the gas-phase dissociative ionization e⁻ + ZnCl(NEt2) → Zn(NEt2)⁺ + Cl + 2 e⁻ was studied in ωB97M-V//ωB97X-D3(BJ) (remark: not checked against measurements), where its thermodynamic energy threshold E$_{thr}$ at 0 K equals 11.79 eV.
the gas-phase ion-pair formation e⁻ + Ni(CO)(CNMe) → Ni(CO)⁺ + CNMe⁻ (as loosely held pieces) + e⁻ (CNMe: methyl isocyanide) was studied in CCSD(T)//ωB97X-D3(BJ) (remark: not checked against measurements; some of this molecule's thresholds have a large triples correction), where its thermodynamic energy threshold E$_{thr}$ at 0 K equals 10.11 eV.